First-principles data

GGA-PBEsol gives Ti$_{4}$CP$_{2}$N(11$\bar{2}$0) (space group P$\bar{3}$m1) (6.3 Å thin film) a surface formation energy of 2.41 J/m2. HSE predicts that the neutral H interstitial (H$_{i}$) in CuGa$_{2}$Te$_{4}$ (space group I$\bar{4}$2m) (periodic cell with 35 atoms) has a DOS within ~0.4 eV of E$_{F}$ of 0.329 states/eV per atom. GGA-PBEsol predicts that MnFe$_{3}$Ni(11$\bar{2}$0) (space group R3m) (8.5 Å thin film) (remark: doubtful) has a magnetic moment per atom of 1.19 μB per atom. r²SCAN gives ilmenite-type magnesium metastannate (space group R$\bar{3}$) a volume of 11.3 Å³ per atom. GGA-PBEsol gives Ag2S (space group Cmcm) a calculated largest energy gap near the Fermi level of 0.952 eV and a calculated HOMO-LUMO energy gap ΔE$_{HL}$ of 0.952 eV. As measured, Ag2S (α) has a band gap of 0.9 eV (bulk, approximate). PBEsol+DMFT gives a neutral vacant Nb site (Va$_{Nb}$) in Cs$_{5}$Nb$_{2}$S$_{4}$Br$_{9}$ (space group Immm) (periodic cell with 40 atoms) a largest screened d-shell local moment in the paramagnetic phase of 0.372 Bohr magnetons and a largest instantaneous d-shell moment m$_{inst}$ of 1.646 Bohr magnetons. GGA-PBEsol gives TiMo$_{2}$Mn (space group F$\bar{4}$3m) a DOS within ~0.4 eV of E$_{F}$ of 0.706 states/eV per atom. HSE06+D3(BJ) predicts that zirconium triselenide (ZrSe$_{3}$) (space group P2$_{1}$/m) has a DOS within ~0.4 eV of E$_{F}$ of 0.012 states/eV per atom. HSE gives YFeF$_{6}$(001) (space group Fm$\bar{3}$m) (8.2 Å thin film) a surface formation energy of 0.55 J/m2. r²SCAN predicts that a Sn-for-In substitution (Sn$_{In}$) in a sheet of indium monosulfide (InS) (1/18 substitution) has a cell parameter a of 3.906 Å, a thickness d from the bottommost to the topmost atom of 5.224 Å, an average distance from the impurity site to the 4 nearest atoms of 2.682 Å and a change in the in-plane area per atom of 0.944 %. N12 gives a 2D sheet of ordered Hf$_{0.75}$Ti$_{0.25}$SSe a calculated largest energy gap near the Fermi level of 0.394 eV and a calculated HOMO-LUMO energy gap ΔE$_{HL}$ of 0.394 eV. GGA-PBEsol predicts that Ni$_{6}$Ge$_{2}$Si (space group P$\bar{6}$2m) has a formation energy per atom of -0.45 eV/atom. r²SCAN predicts that GdPtSi (space group I4$_{1}$md) (remark: doubtful: it includes the strain energy of another functional's geometry) has a formation energy per atom of -1.22 eV/atom. r²SCAN predicts that the (100) surface of YCuS2 (space group Pnma) (6.6 Å film) has a calculated smallest direct gap of 2.381 eV. GGA-PBEsol predicts that a neutral vacant Ag site (Va$_{Ag}$) in AgCu$_{9}$ (space group Pmmm) (periodic cell with 40 atoms) has a DOS within ~0.4 eV of E$_{F}$ of 0.301 states/eV per atom. GGA-PBEsol gives the (001) surface of TiV5W6 (space group Immm) (6.5 Å film) a surface formation energy of 3.24 J/m2. GGA-PBEsol predicts that Mg$_{2}$LaZn$_{2}$Sn$_{2}$(11$\bar{2}$0) (space group R$\bar{3}$m) (7.0 Å thin film) has a DOS within ~0.2 eV of E$_{F}$ of 0.392 states/eV per atom. r²SCAN predicts that a neutral Zn vacancy (site 2 of 2) in Hg2Zn2Se3Te (space group R3m) (32-atom cell) (remark: doubtful) has a total spin moment per cell of 0.222 Bohr magnetons and a maximum local spin moment of 0.064 Bohr magnetons. HSE06+D3 gives a sheet of ZrSn2Se6 (space group R-3) (1 layer) a calculated bandgap energy of 1.11 eV. SG4 predicts that Nb substituting for Ta (next to 12 Co, 1 Ta and 3 W) in Ta3WCo8 (space group P3m1) (1 in 9) has a DOS within ~0.4 eV of E$_{F}$ of 1.476 states/eV per atom. r²SCAN predicts that a Si-for-In substitution (Si$_{In}$) in InB$_{4}$P$_{5}$ (space group Imm2) (1/5 substitution) has a cell parameter a of 3.326 Å, a unit-cell edge length b of 17.20 Å, a unit cell dimension c of 4.772 Å, an average distance from the impurity site to the 4 nearest atoms of 2.256 Å and a ΔV/V (per-atom volumes) of -1.557 %. HSE predicts that the (100) surface of HgZnTe2 (space group Pna21) (11.5 Å film) has a surface formation energy of 0.16 J/m2. DFT-LDA gives Sc$_{3}$BiTe$_{2}$ (space group I4/mmm) a DOS within ~0.2 eV of E$_{F}$ of 0.667 states/eV per atom. r²SCAN-L gives Y$_{3}$PSb$_{2}$ (space group I4/mmm) (remark: doubtful: it includes the strain energy of another functional's geometry) a formation energy per atom of -1.42 eV/atom. WC predicts that CrAl$_{3}$(0001) (space group P6$_{3}$/mmc) (6.8 Å thin film) has a DOS within ~0.2 eV of E$_{F}$ of 0.698 states/eV per atom, a spin polarization P close to the Fermi level of -9.74 % and a maximum local spin moment of 2.217 Bohr magnetons. HSE gives a (110) film of GaSnBi (about 12 Å thick, with In for the outermost Ga) a calculated bandgap energy of 0.00 eV. SG4 predicts that neutral antisite Te on the Mo sublattice (Te$_{Mo}$) (site 2 of 3) in TaMo$_{3}$Se$_{7}$Te (space group P3m1) (periodic cell with 36 atoms) has a DOS within ~0.4 eV of E$_{F}$ of 0.331 states/eV per atom. GGA-PBEsol predicts that Zr$_{4}$IrGa(100) (space group I422) (16.5 Å thin film) has an E$_{vac}$ − E$_{F}$ of 3.42 eV. r²SCAN gives the (11-20) surface of BaVF6 (space group R-3) (7.4 Å film) a surface formation energy of 0.23 J/m2. mBEEF predicts that HfSi6C7 (space group Imm2) (remark: doubtful: it includes the strain energy of another functional's geometry) has a formation energy per atom of -0.26 eV/atom. GGA-PBEsol gives Pd$_{4}$Ge(100) (space group Cmmm) (8.0 Å thin film) a surface formation energy of 1.49 J/m2. HSE gives Sr$_{3}$AlO (space group Pm$\bar{3}$m) a volume of 27.7 Å³ per atom.